First-principles data

Tl2TeCl2Br4 (C2/m) by WC → electron band mass 0.59 m₀
Sr2SbSnP (P21/m) by hybrid DFT (HSE06) → atomic volume 33.6 Å^3/atom
Nb5Al (C2/m), Sn substituting for Al, 1 in 4 by DFT (r2SCAN) → cell parameter a 4.514 angstrom, lattice constant b 13.74 angstrom, unit-cell parameter c 3.455 angstrom, average distance from the dopant site to its 14 nearest neighbors 3.068 angstrom, atomic volume change ΔΩ/Ω0 1.209 %
Co2AuCu3Sn6 (P312), Fe substituting for Co (next to 2 Cu and 6 Sn), 1 in 6 by DFT (PBEsol) → density of states within about 0.4 eV of the Fermi energy 0.539 states/eV per atom, spin polarization around the Fermi energy -5.86 %, cell spin magnetic moment 1.121 Bohr magnetons, maximum local spin moment 1.306 Bohr magnetons
Hf3Mn2Ir(110) surface (P4/mmm), 8.9 Å thick layer by PET-OMat-S (machine-learned potential) → surface energy per unit area 1.89 J/m^2
pyrite-type SnO2 (Pa-3) by DFT (r2SCAN) → heat of formation -1.81 eV/atom [measured: SnO2 (tetragonal, P42/mnm): formation enthalpy -577.63 kJ/mol, or -1.9956 eV/atom (298 K)]
Al4NP3(11-20) surface (R3m), 3.7 Å thick layer by BEEF-vdW → electron affinity (EA) 3.75 eV
TiSnSe4 (C2/m), two-dimensional (2D) nanosheet, 2-layer by rVV10 → density of states within about 0.2 eV of the Fermi energy 0.256 states/eV per atom
BaZnAl3, film with its surfaces parallel to the (100) planes, roughly 13 angstroms thick by DFT (r2SCAN) (remark: doubtful) → density of states within about 0.2 eV of the Fermi energy 0.425 states/eV per atom
Ba2IrPtGe (P4/nmm), V_Pt^{0} defect, cell size N_atoms = 30 by hybrid DFT (HSE06) → density of states within about 0.4 eV of the Fermi energy 0.350 states/eV per atom
Fe9Se4S4 (I4/mmm) by SevenNet-l3i5 (machine-learned potential) → atomic volume 14.9 Å^3/atom
MnFePtNi3(110) surface (P4mm), 5.6 Å thick layer by PBEsol+DMFT → largest screened d-shell local moment in the paramagnetic phase 3.921 Bohr magnetons, maximum instantaneous local moment of a d shell 4.005 Bohr magnetons
Cd3ZnS2Se2 (Cmm2), Zn_Cd^{0} defect (site 1 of 2), cell size N_atoms = 32 by CAM-B3LYP → calculated maximum gap around the Fermi energy 4.382 eV, calculated E_LUMO − E_HOMO 4.382 eV
Mg3RhAg2, film with its surfaces parallel to the (101) planes, ~9 Å thick, indexed on the ordered crystal's axes by DFT (PBEsol) (remark: doubtful) → density of states within about 0.2 eV of the Fermi energy 0.373 states/eV per atom
Nb3C2 (R-3c), V_Nb^{0} defect, cell size N_atoms = 40 by hybrid DFT (HSE06) → density of states within about 0.4 eV of the Fermi energy 0.323 states/eV per atom
Pd7Sn (Fm-3m), As_Sn defect, 1 of 4 replaced by DFT (r2SCAN) → substitutional energy 1.03 eV